First-principles data

an adatom of Au on free-standing monolayer WSe2 (2H) under 4% biaxial tension by r²SCAN+rVV10 (remark: not checked against measurements) -> binding energy of the free neutral atom to the sheet (positive if bound) 0.98 eV